DFT results

Compound; Space group; Case; Functional; Result
InMnI₃; -; thin film exposing the (110) face, ~8 Å thick, indexed on the ordered crystal's axes, outermost I replaced by Br; HSE12; conduction band minimum below the vacuum level 3.15 eV
orthorhombic Rb₂NiS₂; Immm; (010) slab, 10.7 Å thick film; DFT (LDA); work function 3.52 eV
rhombohedral NiSe; R3̄m; ultrathin sheet, thickness of 2 layers; DFT (LDA); cleavage energy 0.48 J/m²
orthorhombic Sr₃Cu₂Ge₃; Cmcm; (110) slab, 7.9 Å thick film; DFT (r2SCAN); work function 3.04 eV
Al5N4As; Cm; Si substituting for Al (next to 4 N), 1 in 15; r2SCAN+SOC; DOS within ~0.4 eV of EF 0.073 states/eV per atom
orthorhombic InCu₃O₂; Cmce; (110) slab, 6.9 Å thick film; N12; ionization potential 4.47 eV
orthorhombic Nb₈As₃P₅; Pmm2; -; r2SCAN-L; DOS within ~0.4 eV of EF 0.291 states/eV per atom
orthorhombic HgSe; Pnma; neutral Se antisite on the Hg site, 32-atom simulation cell, Hg-rich chemical potentials; r2SCAN+D3(BJ); E_f 1.53 eV